MN15 predicts that Ir4BiAs3S4 (R3) (remark: doubtful: it includes the strain energy of another functional's geometry) has an IrBiS–IrAsS mixing energy (P213 endmembers as reference) of 55.09 meV per atom.